DFT results

bare Cu(100), ordered monolayer of the carboxylic acid C12H24O2 (R-COOH → RCOO* + ½ H2, R = undecyl), 5.26 molecules per nm², 2 per cell by optB88-vdW on rev-vdW-DF2 geometries (remark: not checked against measurements) → reaction energy per molecule relative to the uncoated surface and gas-phase molecules (negative = favorable) -2.29 eV